DFT results

Calculations on ZrMnIn5 [P4/mmm, tetragonal] with r2SCAN + SOC yield a MAE density of -1.25 MJ/m³ and an E_MAE of -1.2 meV per magnetic atom. With r2SCAN, we obtain for Sr6Sn2N [Fm-3m, cubic] a formation energy from the elements of -0.76 eV/atom.